Simulation summary

Q: What does transition-state theory on optB88-vdW//r2SCAN+rVV10 (no better than guessing on published processes) give for the initial uptake of MoOCl4 with no inhibitor on clean Cu(111) compared with amorphous SiO2 with an OH density of 4.1 nm⁻² (under 10 Pa of precursor) (remark: r2SCAN+rVV10 missed its lab check on sticking probabilities; first steps on ideal surfaces, not a film's selectivity; one patch of a glass that a learned potential made; the slab has a lower form; this approach missed its lab check on selectivity; uptake on Cu(111) may be too high)?
A: The log10 of the relative uptake rate on Cu(111) versus SiO2 at 250 °C is 1.1 and the log10 of the relative uptake rate on Cu(111) versus SiO2 at 400 °C is 1.4.